crystal	case	method	zero-point energy [eV]
gaseous NHiPr	name: isopropylaminyl radical	ωB97X-D3(BJ)	2.907